According to DFT-PBEsol, the (100) surface of Ni4Pd3Co [No. 139] (film thickness 5.5 Å) has a magnetization M of 0.8 μB per atom.
At the MVS level, the (100) surface of neodymium oxybromide [No. 129] (film thickness 4.0 Å) shows a magnetization M of 1.0 μB per atom.
At the DFT-HSE06 level, the (100) surface of Al3Mn [No. 136] (film thickness 9.3 Å) shows a magnetization M of 0.7 μB per atom.
At the DFT-PBEsol level, a (110)-oriented slab of Ni4PtFeMn4 (roughly 9 angstroms thick, using the ordered phase's crystallographic axes, outermost manganese atoms replaced by palladium) shows a magnetization M of 1.7 μB per atom.
According to mBEEF, the (110) surface of AlRuCrHf [No. 216] (film thickness 6.6 Å) has a magnetization M of 0.8 μB per atom.
At the DFT-PBEsol level, the (11-20) surface of dhcp iron monohydride [No. 194] (film thickness 5.2 Å) shows a magnetization M of 1.1 μB per atom.
At the DFT-r2SCAN level, the (100) surface of GaPt3Fe [No. 15] (film thickness 4.4 Å) shows a magnetization M of 0.8 μB per atom.
According to DFT-HSE06, a (110)-oriented slab of RhMnZr2 (~11 Å thick) has a magnetization M of 0.4 μB per atom.
According to r²SCAN+rVV10, the (100) surface of tetragonal Rh2MnSb (film thickness 6.1 Å) has a magnetization M of 1.1 μB per atom.
At the N12 level, SmCuO2 [R-3m] shows a magnetization M of 1.2 μB per atom.
At the PBEsol+SOC level, Al2Co3Ti5 [No. 123] shows a magnetization M of 0.1 μB per atom.
At the DFT-PBEsol level, CoCu2Ba2O2S2 [No. 139] shows a magnetization M of 0.2 μB per atom.